Simulation summary

crystal & space group & system & theory & result \\
\hline
PtAuSn$_2$ & P$\bar{3}$m1 & - & r²SCAN & bulk resistivity at room temperature 19.7 μΩ cm \\
LuYAu2 & Fm-3m & - & PBEsol & magnetic moment per atom 0.00 μ_B/atom \\
CsRb$_2$ & P6$_3$/mmc & wavelength: 633, thickness: 10 & r2SCAN, from the optical spectrum & intraband plasma frequency 3.39 eV \\
Na$_4$AsH & I4$_1$/a & - & r²SCAN & magnetic moment per atom 0.00 μ_B/atom \\